DFT results

Sc4Te2Se3 (C2/m), (31-2) surface
functional: DFT (r2SCAN)
surface energy: 0.40 J/m²

AgTe3 (100) surface (Im-3m, cubic)
functional: r2SCAN+rVV10
surface energy: 0.37 J/m²